First-principles data

compound	space group	system	method	remark	result
monoclinic tantalum sulfide TaS3	C2/m, no. 12	r²SCAN geometry, b < c < a setting	HSE06 + Boltzmann transport with a constant mean free path	the same calculation in r2SCAN missed its lab check; without dispersion, so weakly bound layers or chains may lie too far apart; the mean Hall coefficient's sign depends on the scattering that is assumed; may not be converged; so anisotropic that a polycrystal's value can lie far from the mean; numerically unsure, as it hardly conducts in one direction	apparent charge-carrier density from the modulus of the mean Hall constant at 295 K 0.662 ×10²² cm⁻³
hexagonal Mg3Pt intermetallic	P63cm, no. 185	r²SCAN geometry	r2SCAN + spin-orbit coupling + Boltzmann transport with a constant mean free path	the same calculation in r2SCAN missed its lab check; may not be converged	apparent charge-carrier density from the modulus of the mean Hall constant at 295 K 31.5 ×10²² cm⁻³; ratio of Hall mobility to mean free path (in nm) at 295 K 0.124 cm2/V·s